- zinc-blende BN, iron atom occupying a boron lattice site, charge 0, spin 5/2, about Td symmetry, nucleus: B with 4 N at 1.55 to 1.57 Å, 4.44 Å from the atom with the most spin, mean of 12 alike: DD-PBE0 on HSE06 geometries isotropic component of the boron-11 hyperfine interaction -0.06 MHz, ¹¹B anisotropic hyperfine constant b (A∥ = a + 2b) 0.29 MHz, C_Q(¹¹B) -0.10 MHz, net unpaired spin inside the atomic Voronoi polyhedron 0.000 electrons